DFT results

Q: What does r2SCAN give for Si: silicon with 1 Ni, 1 P and 2 H added, and 2 Si removed, structure 12856c?
A: The ΔE vs. initial structure is -0.28 eV.